First-principles data

| crystal | space group | system | functional | remark | result |
|---|---|---|---|---|---|
| Na2Zn2AsP | P-4m2 | - | HSE06 hybrid DFT | - | computed E_gap 1.0 eV |
| rhombohedral Li1 O6 Sc1 Ti2 | R3 | - | r²SCAN+rVV10 | - | me* 1.64 m₀ |
| monoclinic ordered CsCaP₀.₅As₀.₅ | P2₁/m | - | DFT (PBEsol) | - | cell volume per atom 35 Å3/atom |
| Sc2Nb2Fe2SiGe3 | Cm | -1.5% biaxial strain in the (100) plane | SG4 | - | computed E_gap 0.0 eV |
| monoclinic Pt1 Ti1 | C2/m | - | HISS | - | N(E) within ~0.4 eV of EF 0.702 states/eV per atom |
| CaLi2SiTe4 | I-42m | - | PET-OMat-S (machine-learned potential) | - | cell volume per atom 29 Å3/atom |
| Gd2Cu2S5 | P42/m | - | PET-OMat-S (machine-learned potential) | - | elastic constant C44 2.08 GPa; Hill-averaged Poisson ratio 0.414 |
| hexagonal La1 P1 Rh1 | P6₃/mmc | - | r2SCAN meta-GGA | without LO-TO splitting | highest-frequency Γ mode without LO–TO splitting 316 cm^-1 |
| tetragonal C1 N1 Ti1 Zr1 | P4mm | - | r2SCAN meta-GGA | - | computed E_gap 0.0 eV |
| orthorhombic B4 La2 Mn4 Rh1 | Fmmm | - | r2SCAN meta-GGA | - | magnetic moment per atom 0.7 μB/atom |
| FeCuBi2O6 | R3 | - | LMBJ | not the ground state | largest on-site spin moment 1.233 Bohr magnetons |
| monoclinic ordered AgCdIn₀.₅Ga₀.₅ | Pm | (001) biaxial strain, ε = +1.2% | PET-OMAD-S (machine-learned potential) | - | E_strained − E_unstrained 1.266 meV atom⁻¹; average in-plane stress (σxx + σyy)/2 (tensile > 0) 0.841 GPa |
| ScRh3B | Pm-3m | - | PBEsol+DMFT | - | maximum PM-phase persistent d-shell moment 0.108 Bohr magnetons; highest instantaneous on-site magnetic moment of the d electrons 1.218 Bohr magnetons; effective mass enhancement 1.186 |
| trigonal S2 Se8 Sn3 Zr2 | P3m1 | - | SevenNet-l3i5+D3(BJ) (machine-learned potential) | - | cell volume per atom 25 Å3/atom |
| monoclinic Cu1 Pd1 Rh6 | C2 | - | HSE06 hybrid DFT | - | N(E) within ~0.4 eV of EF 0.888 states/eV per atom |
| ordered Hf₀.₈Zr₀.₂Se₂ | - | ultrathin sheet, both in-plane lattice constants changed by +1.5% | optPBE-vdW | - | computed minimum vertical band gap 1.375 eV |